First-principles data

| formula | system | functional | remark | result |
|---|---|---|---|---|
| short-circuited SrRuO$_3$/PbTiO$_3$/SrRuO$_3$ (001) capacitor with a tetragonal P4mm film and SrO-terminated electrodes | N = 17 cation planes, TiO$_2$-ended film, epitaxially strained cubic perovskite SrRuO$_3$ electrodes, abrupt interfaces, one polar domain, 100% Nb on the outermost cation sites at the top interface, P down, plane 1 at the substituted top interface | r2SCAN+rVV10 | not checked against measurements | out-of-plane polar cation–anion displacement δ$_z$ in cation plane 7 0.31 Å; out-of-plane polar cation–anion displacement δ$_z$ in cation plane 8 0.41 Å; out-of-plane polar cation–anion displacement δ$_z$ in cation plane 9 0.31 Å; out-of-plane polar cation–anion displacement δ$_z$ in cation plane 10 0.41 Å; out-of-plane polar cation–anion displacement δ$_z$ in cation plane 11 0.30 Å; out-of-plane polar cation–anion displacement δ$_z$ in cation plane 12 0.40 Å |
| short-circuited TiN(111)/Al$_{0.67}$Sc$_{0.33}$N(0001)/TiN(111) capacitor with a wurtzite film and Ti-terminated electrodes | 8 cation planes thick, ordered alloy with zigzag chains of the rarer cation, rock-salt TiN strained to fit the film, single domain, with Si in place of all the outermost cations at its top interface, polarized away from the top interface, planes counted from the interface that the polarization points away from | r2SCAN+rVV10 | not checked against measurements; the electrode is strained by up to 5.6%; an interface reacted | out-of-plane polar cation–anion displacement δ$_z$ in cation plane 7 0.56 Å; out-of-plane polar cation–anion displacement δ$_z$ in cation plane 8 0.59 Å |
| a shorted capacitor of wurtzite AlN (0001) between Ru(0001) electrodes | 8 cation planes thick, hcp Ru strained to fit the film, abrupt single-domain model, with 2/3 N added for each outermost cation at its top interface, polarized away from the top interface, planes counted from the interface that the polarization points away from | r2SCAN+rVV10 | not checked against measurements | out-of-plane polar cation–anion displacement δ$_z$ in cation plane 7 0.61 Å; out-of-plane polar cation–anion displacement δ$_z$ in cation plane 8 0.65 Å |